transition-state theory on r²SCAN+rVV10 (no better than guessing on published processes) predicts that the initial uptake of MoO2Cl2 after the inhibitor butanethiol (100 Pa; a full layer wherever it stays) on amorphous MoO3 with 4.1 OH per nm² (a model of molybdenum's native oxide) versus amorphous HfO2 with 6.7 OH per nm² (precursor at 10 Pa) (remark: this method missed its lab check on sticking probabilities; first steps on ideal surfaces, not a film's selectivity; one patch of a glass that a learned potential made; the limits are for a further step that takes 1 s or no time; this approach missed its lab check on selectivity) has a lower-bound estimate of the decadic logarithm of the uptake-rate ratio of oxidised Mo to HfO2 at 250 °C of -5.7 and an upper limit of lg(R_Mo,ox/R_HfO2) at T = 250 °C of 2.5.